Calculated properties

CaZnO2 (space group P-6m2, hexagonal) was studied in DFT-PBE, where its bulk modulus equals 101 GPa. BaPbO2 (space group P4/mmm) was studied in DFT-PBE, where its bulk modulus equals 77 GPa. Within GFN1-xTB (tight binding), LiAg3Cl4 (space group P-43m, cubic) is found to have a bulk modulus of 38 GPa. CuAu-ordered GaP0.5As0.5 (space group P-4m2, tetragonal) was studied in DFT (r2SCAN), where its bulk modulus equals 84 GPa.